Computed values

r²SCAN gives an O atom (bonded to 3 Ga; 3.24 Å from the defect) at interstitial H (charge -1; as a hydroxyl; nearest metals Ga at 2.6 Å, Ga at 2.6 Å, Ga at 2.8 Å, Ga at 2.8 Å and Ga at 2.9 Å) in amorphous Ga2O3 (remark: such values missed their lab check; a learned potential made the glass; metals trap two of the electrons, and in HSE06 such forms are almost never as stable as charge +1) a ¹⁷O NMR quadrupolar coupling parameter C_Q of 5.59 MHz and an asymmetry η_Q of the quadrupole coupling tensor of 0.20. r²SCAN predicts that an O atom (bonded to 3 In; 3.19 Å from the defect) at an O vacancy holding one H (charge +1; as H on metal; the missing O was bonded to 3 In and 1 Zn; nearest metals In at 2.1 Å, In at 2.2 Å, Zn at 2.4 Å, In at 2.8 Å and In at 3.4 Å) in amorphous indium gallium zinc oxide with an atomic ratio of In:Ga:Zn = 10:1:1 (remark: such values missed their lab check; a learned potential made the glass) has a ¹⁷O NMR quadrupolar coupling parameter C_Q of 4.93 MHz and an asymmetry η_Q of the quadrupole coupling tensor of 0.41. LAK on r²SCAN geometries gives an O atom (bonded to 2 In and 2 Ga; to 2 In and 1 Ga without the defect; 3.41 Å from the defect) at an O vacancy holding one H (charge +1; as H on metal; the missing O was bonded to 2 Ga and 1 Zn; nearest metals Ga at 1.8 Å, Ga at 2.0 Å, Zn at 2.7 Å, Zn at 2.9 Å and Zn at 3.2 Å) in a-InGaZnO4 cooled at a rate of 3 × 10¹² K/s (remark: such values missed their lab check; a learned potential made the glass) a ¹⁷O NMR quadrupolar coupling parameter C_Q of -2.26 MHz. LAK on r²SCAN geometries gives an O atom (bonded to 3 Ga; 2.84 Å from the defect) at an O vacancy (charge 0; the missing O was bonded to 2 In and 2 Ga; nearest metals Ga at 1.5 Å, In at 1.9 Å, In at 2.3 Å, Ga at 2.5 Å and Ga at 3.4 Å) in a-InGaO (In:Ga = 1:2) (remark: such values missed their lab check; a learned potential made the glass) a ¹⁷O NMR quadrupolar coupling parameter C_Q of 5.78 MHz. LAK on r²SCAN geometries predicts that an O atom (bonded to 2 Ga and 1 Zn; 3.73 Å from the defect) at interstitial H (charge -1; as H on metal; nearest metals Ga at 1.6 Å, Zn at 2.1 Å, Ga at 2.6 Å, Zn at 2.7 Å and Ga at 3.1 Å) in amorphous In-Ga-Zn oxide (In:Ga:Zn = 1:1:2) (remark: such values missed their lab check; a learned potential made the glass; usually not the lowest form at this charge) has a ¹⁷O NMR quadrupolar coupling parameter C_Q of 5.09 MHz. HSE06 on r²SCAN geometries gives an O atom (bonded to 1 In, 1 Ga and 1 Zn; 2.74 Å from the defect) at an O vacancy (charge +2; the missing O was bonded to 1 In and 2 Ga; nearest metals Ga at 2.6 Å, In at 2.7 Å, Ga at 3.1 Å, Ga at 3.3 Å and Zn at 3.4 Å) in amorphous indium gallium zinc oxide with an atomic ratio of In:Ga:Zn = 1:4:1 (remark: such values missed their lab check; a learned potential made the glass; includes a lasting rearrangement of the glass; the sign means little, as η is near 1) a ¹⁷O NMR quadrupolar coupling parameter C_Q of -4.60 MHz. HSE06 on r²SCAN geometries gives an O atom (bonded to 1 In and 1 Ga; 3.89 Å from the defect) at an O vacancy (charge +2; the missing O was bonded to 2 In and 2 Ga; nearest metals Ga at 2.3 Å, In at 2.3 Å, Ga at 2.6 Å, In at 2.6 Å and In at 3.4 Å) in amorphous In-Ga-Zn oxide (In:Ga:Zn = 4:2:3) (remark: such values missed their lab check; a learned potential made the glass; the sign means little, as η is near 1) a ¹⁷O NMR quadrupolar coupling parameter C_Q of -5.60 MHz. r²SCAN gives an O atom (bonded to 2 In, 1 Ga and 1 Zn at 1.82 to 2.57 Å) in amorphous indium gallium zinc oxide with an atomic ratio of In:Ga:Zn = 1:1:4 (quenched structure 4, no defects) (remark: such values missed their lab check; a learned potential made the glass) a ¹⁷O NMR quadrupolar coupling parameter C_Q of 3.60 MHz and an asymmetry η_Q of the quadrupole coupling tensor of 0.61. LAK on r²SCAN geometries gives an O atom (bonded to 1 In, 1 Ga and 1 Zn; 3.59 Å from the defect) at interstitial H (charge -1; as a hydroxyl; nearest metals Ga at 2.4 Å, Ga at 2.5 Å, Ga at 2.5 Å, Ga at 2.7 Å and In at 3.3 Å) in amorphous indium gallium zinc oxide with an atomic ratio of In:Ga:Zn = 1:3:2 (remark: such values missed their lab check; a learned potential made the glass; it may ionize in a larger cell; metals trap two of the electrons, and in HSE06 such forms are almost never as stable as charge +1) a ¹⁷O NMR quadrupolar coupling parameter C_Q of -4.16 MHz. r²SCAN with semicore states gives an O atom (bonded to 2 In and 2 Zn at 1.97 to 2.23 Å) in a-InZnO (In:Zn = 1:1) (quenched structure 4, no defects) (remark: such values missed their lab check; a learned potential made the glass) a ¹⁷O NMR quadrupolar coupling parameter C_Q of -2.08 MHz. LAK on r²SCAN geometries gives an O atom (bonded to 3 Ga; 3.30 Å from the defect) at an O vacancy holding one H (charge +1; as H on metal; the missing O was bonded to 3 Ga; nearest metals Ga at 1.8 Å, Ga at 2.0 Å, Ga at 2.3 Å, Zn at 3.2 Å and Ga at 3.3 Å) in a-GaZnO (Ga:Zn = 2:1) (remark: such values missed their lab check; a learned potential made the glass) a ¹⁷O NMR quadrupolar coupling parameter C_Q of 4.16 MHz. r²SCAN with semicore states gives an O atom (bonded to 2 In and 1 Ga at 1.84 to 2.12 Å) in a-InGaO (In:Ga = 1:1) (quenched structure 3, no defects) (remark: such values missed their lab check; a learned potential made the glass) a ¹⁷O NMR quadrupolar coupling parameter C_Q of 3.75 MHz. r²SCAN gives an O atom (bonded to 1 In, 1 Ga and 1 Zn; 2.77 Å from the defect) at an O vacancy holding one H (charge +1; as H on metal; the missing O was bonded to 1 In and 2 Ga; nearest metals In at 1.9 Å, Ga at 2.4 Å, Ga at 2.7 Å, Zn at 3.2 Å and Zn at 3.3 Å) in amorphous indium gallium zinc oxide with an atomic ratio of In:Ga:Zn = 2:1:1 (remark: such values missed their lab check; a learned potential made the glass) a ¹⁷O NMR quadrupolar coupling parameter C_Q of 5.12 MHz and an asymmetry η_Q of the quadrupole coupling tensor of 0.65. r²SCAN with semicore states predicts that an O atom (bonded to 3 Ga at 1.85 to 2.01 Å) in amorphous indium gallium zinc oxide with an atomic ratio of In:Ga:Zn = 1:2:1 (quenched structure 3, no defects) (remark: such values missed their lab check; a learned potential made the glass) has a ¹⁷O NMR quadrupolar coupling parameter C_Q of 5.44 MHz. r²SCAN gives an O atom (bonded to 2 In and 1 Zn at 1.92 to 2.14 Å) in amorphous indium gallium zinc oxide with an atomic ratio of In:Ga:Zn = 5:1:6 (quenched structure 4, no defects) (remark: such values missed their lab check; a learned potential made the glass) a ¹⁷O NMR quadrupolar coupling parameter C_Q of 4.64 MHz and an asymmetry η_Q of the quadrupole coupling tensor of 0.18. HSE06 on r²SCAN geometries predicts that an O atom (bonded to 2 In and 1 Ga at 1.86 to 2.11 Å) (the higher in coupling of 2 such) in amorphous indium gallium zinc oxide with an atomic ratio of In:Ga:Zn = 3:2:1 (quenched structure 2, no defects) (remark: such values missed their lab check; a learned potential made the glass) has a ¹⁷O NMR quadrupolar coupling parameter C_Q of 5.83 MHz. HSE06 on r²SCAN geometries predicts that an O atom (neighbours Zn at 1.91 Å (which has 3 O), Zn at 1.94 Å (3 O), Zn at 1.95 Å (5 O), Zn at 1.95 Å (4 O); 2.49 Å from the defect) at an O vacancy holding one H (charge -1; as H on metal; the missing O was bonded to 4 Zn; nearest metals Zn at 1.4 Å, Zn at 1.6 Å, Zn at 1.8 Å, Zn at 2.2 Å and Zn at 3.6 Å) in a-GaZnO (Ga:Zn = 1:5) (remark: such values missed their lab check; a learned potential made the glass; metals trap two of the electrons, and in HSE06 such forms are almost never as stable as charge +1; the sign means little, as η is near 1) has a ¹⁷O NMR quadrupolar coupling parameter C_Q of -1.09 MHz and an asymmetry η_Q of the quadrupole coupling tensor of 0.60. LAK on r²SCAN geometries gives an O atom (bonded to 2 In, 1 Ga and 1 Zn at 1.87 to 2.43 Å) in amorphous indium gallium zinc oxide with an atomic ratio of In:Ga:Zn = 5:1:3 (quenched structure 2, no defects) (remark: such values missed their lab check; a learned potential made the glass) a ¹⁷O NMR quadrupolar coupling parameter C_Q of 1.77 MHz. r²SCAN predicts that an O atom (bonded to 2 In and 1 Ga; 2.97 Å from the defect) (the lower in coupling of 2 such) at interstitial H (charge -1; as H on metal; nearest metals In at 1.9 Å, In at 2.0 Å, In at 2.8 Å, In at 3.1 Å and In at 3.4 Å) in amorphous indium gallium zinc oxide with an atomic ratio of In:Ga:Zn = 2:2:1 (remark: such values missed their lab check; a learned potential made the glass; usually not the lowest form at this charge) has a ¹⁷O NMR quadrupolar coupling parameter C_Q of 3.98 MHz and an asymmetry η_Q of the quadrupole coupling tensor of 0.43. LAK on r²SCAN geometries predicts that an O atom (bonded to 2 In and 2 Zn; 3.30 Å from the defect) at an O vacancy (charge 0; the missing O was bonded to 1 In, 1 Ga and 2 Zn; nearest metals In at 1.4 Å, Zn at 1.8 Å, Zn at 2.6 Å, Ga at 3.0 Å and Ga at 3.6 Å) in amorphous indium gallium zinc oxide with an atomic ratio of In:Ga:Zn = 3:1:2 (remark: such values missed their lab check; a learned potential made the glass) has a ¹⁷O NMR quadrupolar coupling parameter C_Q of -1.85 MHz. HSE06 on r²SCAN geometries gives an O atom (bonded to 2 Ga and 1 Zn; 3.71 Å from the defect) at an O vacancy holding two H (charge +2; as one H on metal and a hydroxyl; the missing O was bonded to 1 Ga and 3 Zn; nearest metals Ga at 1.7 Å, Zn at 2.0 Å, Zn at 2.1 Å, Zn at 2.4 Å and Ga at 3.3 Å) in amorphous indium gallium zinc oxide with an atomic ratio of In:Ga:Zn = 1:3:6 (remark: such values missed their lab check; a learned potential made the glass; includes a lasting rearrangement of the glass) a ¹⁷O NMR quadrupolar coupling parameter C_Q of 4.38 MHz.